Q: What does r2SCAN give for Ba5 Hf4 K1 O18 Os1 Re1 in P2/m?
A: The compression modulus is 177 GPa.

Q: What does r2SCAN give for Gd1 O4 Zr1 in C2/m?
A: The ρ_calc is 6.79 g/cm3, the decomposition energy ΔE_d (compound minus competing phases) is 77 meV atom⁻¹ and the cohesive energy (E_coh) is 6.89 eV per atom.

Q: What does r2SCANh give for GaRhWO6 in P42nm?
A: The formation energy is -1.85 eV per atom.

Task: estimate the r2SCAN result for Cs2 Cu2 Te4 Ti1 in C222.
Answer: V/N 33.0 Å³ per atom

Task: estimate the r2SCAN+rVV10 result for F1 N1 Sn2 Sr6 in Fm-3m.
Answer: elastic shear modulus 35 GPa and Young modulus 83 GPa

Q: What does r2SCAN give for Be4 Li1 P3(021) surface in Cmcm?
A: The surface energy γ is 0.57 J/m2.

Q: What does r2SCAN give for Nb2 S3 in P2_1/m?
A: The compression modulus is 88 GPa.

Q: What does r2SCAN+rVV10 give for AuScO in P4/nmm?
A: The V/N is 15.3 Å³ per atom.